Simulation summary

When the 28 In atoms in amorphous multicomponent oxide with In, Ga and Zn cations in a mole ratio of 2:2:1 (non-defective cell, melt-quench realization 3) is calculated with r²SCAN (remark: not checked against measurements; a learned potential made the glass), the initial-state In 1s core-level shift (CLS) from the mean binding energy of all In sites, averaged over the 6 with 5 O nearest neighbours is 0.18 eV and the initial-state In 1s core-level shift (CLS) from the mean binding energy of all In sites, averaged over the 21 with 6 O nearest neighbours is -0.05 eV.
When the 18 In atoms in amorphous multicomponent oxide with In, Ga and Zn cations in a mole ratio of 1:1:2 (non-defective cell, melt-quench realization 5) is calculated with r²SCAN (remark: not checked against measurements; a learned potential made the glass), the initial-state In 1s core-level shift (CLS) from the mean binding energy of all In sites, averaged over the 11 with 5 O nearest neighbours is 0.04 eV and the initial-state In 1s core-level shift (CLS) from the mean binding energy of all In sites, averaged over the 6 with 6 O nearest neighbours is -0.11 eV.
We ran r²SCAN on the 12 In atoms in amorphous In-Ga-Zn oxide (In:Ga:Zn = 1:3:2) (defect-free, quenched sample 3) (remark: not checked against measurements; a learned potential made the glass) and found that its initial-state In 1s core-level shift (CLS) from the mean binding energy of all In sites, averaged over the 6 with 5 O nearest neighbours is 0.17 eV and its initial-state In 1s core-level shift (CLS) from the mean binding energy of all In sites, averaged over the 6 with 6 O nearest neighbours is -0.17 eV.
We ran r²SCAN on the 24 In atoms in underdense amorphous InGaZnO4 of density 5.53 g/cm³ (non-defective cell, melt-quench realization 2) (remark: not checked against measurements; a learned potential made the glass) and found that its initial-state In 1s core-level shift (CLS) from the mean binding energy of all In sites, averaged over the 12 with 5 O nearest neighbours is 0.08 eV and its initial-state In 1s core-level shift (CLS) from the mean binding energy of all In sites, averaged over the 12 with 6 O nearest neighbours is -0.08 eV.
We ran r²SCAN on the 12 In atoms in amorphous multicomponent oxide with In, Ga and Zn cations in a mole ratio of 1:1:4 (non-defective cell, melt-quench realization 2) (remark: not checked against measurements; a learned potential made the glass) and found that its initial-state In 1s core-level shift (CLS) from the mean binding energy of all In sites, averaged over the 5 with 5 O nearest neighbours is 0.05 eV and its initial-state In 1s core-level shift (CLS) from the mean binding energy of all In sites, averaged over the 7 with 6 O nearest neighbours is -0.03 eV.